Ag on Mg's site in MgO (Fm-3m) (charge +2, spin 1/2, about D4h symmetry) was studied in PBEsol on HSE06 geometries, where its net spin on all the Ag atoms equals 0.30 electrons, its net spin on all the Mg atoms equals 0.01 electrons and its net spin on all the O atoms equals 0.68 electrons. Within HSE06, the point defect Ag_Si in 3C-SiC (3C polytype, q = -2, S = 1/2, near-C3v symmetry) is found to have a net spin on all the Ag atoms of 0.19 electrons, a net spin on all the C atoms of 0.74 electrons and a net spin on all the Si atoms of 0.07 electrons.